formula & symmetry & case & theory & remark & result \\
\hline
iron(III) titanate (Fe$_2$TiO$_5$) & Cmc2$_1$ & uniaxial strain ∥ [100]: +3% & PET-OMat-S (machine-learned potential) & - & energy relative to the unstrained cell 5.025 meV/atom; uniaxial stress, positive in tension 4.636 GPa \\
CrMoN$_2$ & P$\bar{3}$m1 & under 4 GPa & optB86b-vdW & doubtful & density of states within about 0.2 eV of the Fermi level 0.673 states/eV per atom; mean Fermi velocity 4.393 10⁵ m/s \\
HfZrMo2Si2 & Pmc21 & -1.6% biaxial strain in the (001) plane & r2SCAN & - & volume 16.3 Å³ per atom \\
AlP$_3$Sc$_2$ & P$\bar{6}$m2 & under 5 GPa & PBEsol & - & volume 17.0 Å³ per atom \\
BaK$_2$S$_2$ & P$\bar{3}$m1 & uniaxial strain ∥ [11$\bar{2}$0]: +0.5% & PBEsol & - & volume 31.7 Å³ per atom \\
Pt$_3$ReSSe$_7$ & P3m1 & - & LDA (VWN) & - & density of states within about 0.4 eV of the Fermi level 0.420 states/eV per atom \\
potassium metaantimonate (KSbO$_3$) & R$\bar{3}$ & - & MACE-MPA-0 (machine-learned potential) & - & energy of formation -1.79 eV per atom \\
Hg$_3$Pb$_3$S$_2$Se$_4$ & P4mm & - & PBE & doubtful & density of states within about 0.4 eV of the Fermi level 0.210 states/eV per atom \\
O$_6$RuSr$_2$Ti & P4/mmm & (001) plane strained biaxially by -0.75% & PBEsol & doubtful & net moment 0.05 μB per atom \\
C$_5$Si$_3$Ti$_2$ & P3m1 & under 4 GPa & PBE & - & calculated smallest direct gap 1.271 eV \\
AsO$_3$Pb & Fm$\bar{3}$m & - & PBEsol & - & lattice constant a 7.910 Å; density 8.861 g/cm³; mean distance to the nearest neighbour 2.081 Å; shortest distance from Pb to its first shell of neighbours 2.798 Å; longest distance from Pb to its first shell of neighbours 2.798 Å \\
BrI$_2$PbRb & Pmmm & under 3 GPa & PBEsol & - & hole mass (harmonic mean over directions) 0.271 m_e \\